Computed values

According to r2SCAN, a (121)-oriented surface of LaIn4 (space group Imma) has a surface energy of 0.7 J/m2. At the r2SCAN+rVV10 level, a (10-10)-oriented surface of Sr2H3I (space group P-3m1) shows a surface energy of 0.6 J/m2.